{"formula": "the reaction Ru(cymene)(chd)* → Ru(cymene)* + chd* on Ru(10-15) precovered with 0.6 cymene per nm²", "case": "1.69 nm² cell, chd: 1,3-cyclohexadiene, cymene: p-cymene", "xc": "harmonic transition-state theory on optB88-vdW//rev-vdW-DF2", "remark": "the same calculation in rev-vdW-DF2 missed its lab check on clean surfaces' barriers; the barrier may be far too high, as the path may not begin at the reactant's lowest pose; the layer rearranges into a higher form than its reference, and a lower one may exist; close to its periodic image, so may depend on the cell's size; the search may have missed a lower arrangement of the layer; may be too fast, as any rise to the separated fragments isn't counted", "log10 of the reaction probability per collision from the gas (300 °C, if the layer doesn't block it)": 0.0}
{"formula": "H2O2* dissociation into OOH* + H* on the Ir(111) surface at an acac coverage of 3.1 nm⁻²", "case": "1.61 nm² cell, acac: acetylacetonate", "xc": "harmonic transition-state theory on optB88-vdW//rev-vdW-DF2", "remark": "the same calculation in rev-vdW-DF2 missed its lab check on clean surfaces' barriers; the layer has a lower arrangement that the search missed; the search may have missed a lower arrangement of the layer; any barrier to entering the layer is left out", "log10 of the reaction probability per collision from the gas (300 °C, if the layer doesn't block it)": -3.5}
{"formula": "reaction Mo(CH2CHCH2)Cp(CO)2* → Mo(CH2CHCH2)(CO)2* + (Cp)* on Mo(110) precovered with 4.6 O per nm²", "case": "slab area 1.75 × 10⁻¹⁴ cm² per cell", "xc": "harmonic transition-state theory on RPBE//rev-vdW-DF2", "remark": "the barrier may be too high, as the path starts above the reactants' lowest state; any barrier to entering the layer is left out; DFT didn't follow the whole path; may be too fast, as any rise to the separated fragments isn't counted", "log10 of the reaction probability per collision from the gas (300 °C, if the layer doesn't block it)": -11.8}
{"formula": "H transfer from adsorbed CH3OH to the surface, leaving adsorbed CH3O, on Rh(211) already bearing 1.7 MeCp ligands per square nanometer", "case": "slab area 1.78 × 10⁻¹⁴ cm² per cell", "xc": "harmonic transition-state theory on rev-vdW-DF2", "remark": "this method missed its lab check on clean surfaces' barriers; the layer has a lower arrangement that the search missed; any barrier to entering the layer is left out", "log10 of the reaction probability per collision from the gas (300 °C, if the layer doesn't block it)": -0.2}